DFT results

| crystal | space group | functional | result |
|---|---|---|---|
| Pb2HgO2(SO4) | P-1 | r2SCAN+rVV10 | mean Bader basin volume (Pb) 23.4 Å³; mean Bader basin volume (Hg) 21.9 Å³; mean Bader basin volume (S) 3.5 Å³; mean Bader basin volume (O) 14.6 Å³ |
| zirconium titanium palladium antimonide (Zr2TiPd4Sb4) | I-42m | DFT (r2SCAN) | nearest neighbours (Ti–Pd) 2.60 Å; nearest neighbours (Pd–Sb) 2.69 Å; nearest neighbours (Zr–Pd) 2.71 Å |
| CoBe3 intermetallic | I4/mmm | DFT (r2SCAN) | magnetisation 0.35 T; spin polarisation at Fermi level 99 % |
| silver vanadium chloride (Ag3VCl7) | Cm | hybrid DFT (HSE06) | theoretical least direct gap 1.39 eV |
| thulium nickel silicide (Tm2Ni3Si5) | Ibam | DFT (r2SCAN) | plasma frequency 3.36 eV; rms Fermi velocity 5.09 ×10⁵ m/s; resistivity times mean free path 24.0 ×10⁻¹⁶ Ω m²; lowest plasma frequency 2.70 eV; highest plasma frequency 3.72 eV; resistivity times mean free path along best axis 19.5 ×10⁻¹⁶ Ω m² |
| calcium iron nitride (Ca8Fe3N8) | C2/m | DFT (r2SCAN) | theoretical band gap 0.00 eV |
| La2Pd3Ga intermetallic | Fmmm | DFT (r2SCAN) | wavelength (dip in reflectance) 510 nm; reflectance (dip in reflectance) 42 % |
| Ca3PuN4 | P2/c | DFT (r2SCAN) | volume 14.6 Å³/atom |